First-principles data

RPBE gives C_Si^× in 2H-SiC ((0001)-oriented, in-plane biaxial strain of -0.75%, supercell size 36 atoms) a calculated maximum gap around the Fermi energy of 2.254 eV and a calculated highest occupied to lowest unoccupied eigenvalue gap of 2.254 eV. Experiment gives undoped SiC (2H, P63mc) a band gap of 3.3 eV (298 K, indirect, approximate).